Simulation summary

Compound & System & Method & Remark & Result \\
\hline
glassy HfSiO₄ & reaction Hf-O + CH3OH → Hf-OCH3 + H-O of one molecule with one Hf-O bond, at one 1.87 Å bond picked for a low product, with the attacked Hf bonded to 6 O, and the leaving O to 2 Hf at an angle of 149° to the bond & r2SCAN+rVV10 & barely checked against measurements; a learned potential made the glass; other bonds change too; probably about 0.2 eV too low, to judge by coupled cluster on molecules; the search is unsure in glasses with a metal; the attacked bond doesn't fully break & energy of the transition state with respect to the separated reactants (free molecule and glass) -0.15 eV; transition-state energy above the molecule's lowest state beside the bond 0.35 eV \\
hydrogenated amorphous silicon, with 10% H (modelled as H12Si108) & reaction Si-Si + H2S → Si-SH + H-Si of one molecule with one Si-Si bond, at one 2.29 Å bond picked as typical, with the attacked Si bonded to 1 H and 3 Si, and the leaving Si to 4 Si at angles of 103°, 113° and 123° to the bond & rev-vdW-DF2 on r2SCAN+rVV10 geometries & barely checked against measurements; a learned potential made the glass; some cells of the glass have a lower form; probably about 0.2 eV too low, to judge by coupled cluster on molecules; the attacked bond doesn't fully break & energy of the transition state with respect to the separated reactants (free molecule and glass) 1.54 eV \\
glassy Zn₂SiO₄ & reaction Si-O + H2 → Si-H + H-O of one molecule with one Si-O bond, lowest found in a search over such bonds & PBE0-D3(BJ) on r2SCAN+rVV10 geometries & barely checked against measurements; a learned potential made the glass; probably about 0.2 eV too low, to judge by coupled cluster on molecules; the search is unsure in glasses with a metal; reducing the cations instead may be far more favourable; a higher saddle may lie on the way & energy of the transition state with respect to the separated reactants (free molecule and glass) 1.14 eV \\
compacted SiO₂ glass & reaction Si-O + NH3 → Si-NH2 + H-O of one molecule with one Si-O bond, at one 1.62 Å bond picked as typical, with the attacked Si bonded to 4 O, and the leaving O to 2 Si at an angle of 125° to the bond & rev-vdW-DF2 on r2SCAN+rVV10 geometries & barely checked against measurements; the glass is a bond-switching model; probably about 0.2 eV too low, to judge by coupled cluster on molecules; a higher saddle may lie on the way & energy of the transition state with respect to the separated reactants (free molecule and glass) 2.31 eV \\
amorphous As2Se3 & reaction As-As + HCl → As-Cl + H-As of one molecule with one As-As bond, at one 2.52 Å bond picked as typical, with the attacked As bonded to 2 Se and 1 As, and the leaving As to 2 Se and 1 As at angles of 93° and 106° to the bond & rev-vdW-DF2 on r2SCAN+rVV10 geometries & barely checked against measurements; a learned potential made the glass; other bonds change too; probably about 0.2 eV too low, to judge by coupled cluster on molecules; the highest of 4 saddles & energy of the transition state with respect to the separated reactants (free molecule and glass) 1.12 eV; transition-state energy above the molecule's lowest state beside the bond 1.45 eV \\
amorphous Nb2O5 & reaction Nb-O + NH3 → Nb-NH2 + H-O of one molecule with one Nb-O bond, at one 1.86 Å bond picked for a low product, with the attacked Nb bonded to 5 O, and the leaving O to 2 Nb at an angle of 110° to the bond & rev-vdW-DF2 on r2SCAN+rVV10 geometries & barely checked against measurements; a learned potential made the glass; other bonds change too; probably about 0.2 eV too low, to judge by coupled cluster on molecules; the search is unsure in glasses with a metal; the attacked bond doesn't fully break; counted from a lower form of the glass & energy of the transition state with respect to the separated reactants (free molecule and glass) 0.31 eV \\
anatase TiO₂(001) ALD starting surface with 4.7 terminal hydroxyls (OH) per nm² & reaction O-H* + TiBr4 → O-TiBr3* + HBr (first ligand exchange), 1.28 nm² cell & RPBE//r2SCAN+rVV10 & r2SCAN+rVV10 missed its lab check on barriers; a lower path may exist & transition-state energy relative to the separated reactants 1.59 eV; Ea,rev (largest minimum-to-saddle rise) 0.46 eV \\
amorphous carbon-doped silicon oxide (SiCOH) with a methyl/Si molar ratio of unity (represented by Si₂₂C₂₂O₃₃H₆₆) & reaction Si-O + CH3OH → Si-OCH3 + H-O of one molecule with one Si-O bond, at one 1.62 Å bond picked as typical, with the attacked Si bonded to 3 O and 1 C, and the leaving O to 2 Si at an angle of 132° to the bond & rev-vdW-DF2 on r2SCAN+rVV10 geometries & barely checked against measurements; the glass is a bond-switching model; probably about 0.2 eV too low, to judge by coupled cluster on molecules & energy of the transition state with respect to the separated reactants (free molecule and glass) 1.46 eV; transition-state energy above the molecule's lowest state beside the bond 1.97 eV \\
SiOCN (amorphous, 11 at% H, model formula Si₄₀O₄₀N₁₈C₁₀H₁₄) & reaction Si-O + H2S → Si-SH + H-O of one molecule with one Si-O bond, at one 1.66 Å bond picked as typical, with the attacked Si bonded to 2 O, 1 N and 1 C, and the leaving O to 2 Si at an angle of 120° to the bond & PBE0-D3(BJ) on r2SCAN+rVV10 geometries & barely checked against measurements; the glass is a bond-switching model; probably about 0.2 eV too low, to judge by coupled cluster on molecules; the attacked bond doesn't fully break & energy of the transition state with respect to the separated reactants (free molecule and glass) 2.42 eV; transition-state energy above the molecule's lowest state beside the bond 2.47 eV \\
glassy GeS₂ & reaction S-S + CH3OH → S-OCH3 + H-S of one molecule with one S-S bond, lowest found in a search over such bonds & PBE0-D3(BJ) on r2SCAN+rVV10 geometries & barely checked against measurements; a learned potential made the glass; probably about 0.2 eV too low, to judge by coupled cluster on molecules; a higher saddle may lie on the way & energy of the transition state with respect to the separated reactants (free molecule and glass) 2.28 eV \\
glassy HfAl₂O₅ & reaction Hf-O + H2 → Hf-H + H-O of one molecule with one Hf-O bond, at one 2.09 Å bond picked for a low transition state, with the attacked Hf bonded to 6 O, and the leaving O to 2 Al and 1 Hf at angles of 99° and 111° to the bond & rev-vdW-DF2 on r2SCAN+rVV10 geometries & barely checked against measurements; a learned potential made the glass; other bonds change too; probably about 0.2 eV too low, to judge by coupled cluster on molecules; the search is unsure in glasses with a metal; the attacked bond doesn't fully break & energy of the transition state with respect to the separated reactants (free molecule and glass) 1.34 eV \\
Si-rich a-SiN:H with 13 at.% H (Si₅₂N₅₆H₁₆ model) & reaction Si-H + HBr → Si-Br + H2 of one molecule with one Si-H bond, at one 1.5 Å bond picked for a low transition state and for a low product, with the attacked Si bonded to 1 H, 2 N and 1 Si, and the leaving H to 1 Si & rev-vdW-DF2 on r2SCAN+rVV10 geometries & barely checked against measurements; the glass is a bond-switching model; probably about 0.2 eV too low, to judge by coupled cluster on molecules & energy of the transition state with respect to the separated reactants (free molecule and glass) -0.12 eV; transition-state energy above the molecule's lowest state beside the bond 0.17 eV \\
amorphous Hf2Si2O5N2 & reaction Hf-O + NH3 → Hf-NH2 + H-O of one molecule with one Hf-O bond, at one 1.89 Å bond picked as typical, with the attacked Hf bonded to 3 O and 2 N, and the leaving O to 1 Si and 1 Hf at an angle of 157° to the bond & r2SCAN on r2SCAN+rVV10 geometries & barely checked against measurements; a learned potential made the glass; probably about 0.2 eV too low, to judge by coupled cluster on molecules; the search is unsure in glasses with a metal; the attacked bond doesn't fully break & energy of the transition state with respect to the separated reactants (free molecule and glass) 2.12 eV; transition-state energy above the molecule's lowest state beside the bond 2.47 eV \\
amorphous fluorinated silicon oxide (SiOF) with 7 at.% fluorine (simulation cell Si₃₆F₈O₆₈) & reaction Si-O + HBr → Si-Br + H-O of one molecule with one Si-O bond, at one 1.62 Å bond picked as typical, with the attacked Si bonded to 4 O, and the leaving O to 2 Si at an angle of 142° to the bond & PBE0-D3(BJ) on r2SCAN+rVV10 geometries & barely checked against measurements; the glass is a bond-switching model; probably about 0.2 eV too low, to judge by coupled cluster on molecules; the highest of 2 saddles & energy of the transition state with respect to the separated reactants (free molecule and glass) 1.81 eV; transition-state energy above the molecule's lowest state beside the bond 2.26 eV \\
hydroxyl-terminated β-Ga₂O₃(010), 5.8 terminal OH and 5.8 bridging OH per nm² & reaction O-H* + Sn(OMe)4 → O-Sn(OMe)3* + MeOH (first ligand exchange), 1.37 nm² cell & r2SCAN+rVV10 & this method missed its lab check on barriers; a higher saddle may lie on the way & transition-state energy relative to the separated reactants -2.37 eV; Ea,rev (from adsorbed products) 0.01 eV \\
hydroxylated rutile SnO₂(110) with 4.7 terminal and 4.7 bridging OH groups per nm² & reaction O-Ga(NMe2)2* + H2O → O-Ga(NMe2)(OH)* + HNMe2 (co-reactant's ligand exchange; following O-H* + Ga(NMe2)3 → O-Ga(NMe2)2* + HNMe2; the grafted Ga is bonded to one O and one OH of the surface), 1.29 nm² cell & rev-vdW-DF2//r2SCAN+rVV10 & r2SCAN+rVV10 missed its lab check on barriers; a barrierless path may exist; other bonds change too; sensitive to the slab's thickness; the reference surface relaxed to a lower form; the starting surface has a lower form; the surface rearranged as it relaxed & transition-state energy relative to the separated reactants 0.16 eV \\